* triclinic Fe2Ti3Sb(PO4)6 (#1): r2SCAN+U shifted to the HSE06 gap static refractive index n(0) 1.86, high-frequency relative permittivity 3.48, RI at 589 nm 1.95, Δn(λ → ∞) 0.045, refractive-index anisotropy at 589 nm 0.255, optical absorption edge at 1 μm⁻¹ (direct transitions only) 1.96 eV